First-principles data

| Formula | Space group | Method | Result |
|---|---|---|---|
| Ir2ZnGe | P4/mmm | r²SCAN | total DOS at the Fermi energy calculated with SOC 0.31 per eV per atom |
| TaNbPd2B2 | Amm2 | r²SCAN | total DOS at the Fermi energy calculated with SOC 0.40 per eV per atom |
| Tl6OSe2 | C2/m | r2SCAN+rVV10 | total DOS at the Fermi energy calculated with SOC 0.03 per eV per atom |
| TiAl3-type VPt3 | - | r²SCAN | total DOS at the Fermi energy calculated with SOC 0.75 per eV per atom; E_coh with spin-orbit coupling 5.52 eV per atom |
| NaPu5Cl12 | C2/m | r2SCAN+rVV10 | total DOS at the Fermi energy calculated with SOC 0.62 per eV per atom |
| AgSb2S4 | C2/c | r²SCAN | total DOS at the Fermi energy calculated with SOC 0.35 per eV per atom |
| Ti4CSb2P | P-3m1 | r²SCAN | total DOS at the Fermi energy calculated with SOC 0.68 per eV per atom |
| Li3U3VSe8 | R-3m | r²SCAN | total DOS at the Fermi energy calculated with SOC 0.28 per eV per atom |